We ran r2SCAN+rVV10 on a shorted Hf0.5Zr0.5O2-based FeCAP (Pca21 phase, (111) orientation) with Ir(111) electrodes (6 cation planes thick, ordered alloy, fcc Ir strained to fit the film, abrupt single-domain model, polarization counted from cubic fluorite, with 1/2 F added for each outermost cation at its top interface, polarized away from the top interface, at the interface that the polarization points away from) (remark: not checked against measurements) and found that its areal density of O(film)–Ir(electrode) contacts is 8.8 per nm², its minimum O(film)–Ir(electrode) interatomic distance d_min is 1.89 Å, its ⟨d⟩ of O(film)–Ir(electrode) contacts is 2.08 Å, its areal density of F(film)–Ir(electrode) contacts is 2.2 per nm², its minimum F(film)–Ir(electrode) interatomic distance d_min is 2.34 Å and its ⟨d⟩ of F(film)–Ir(electrode) contacts is 2.34 Å.